## In6SnBi2 (Amm2)
r²SCAN+rVV10 results
mean Bader charge (In): 0.18 e
mean Bader charge (Sn): -0.31 e
mean Bader charge (Bi): -0.38 e

## Sr3CoO5 (I4/mcm)
r²SCAN+U results
mean electron effective mass: 49.00 electron masses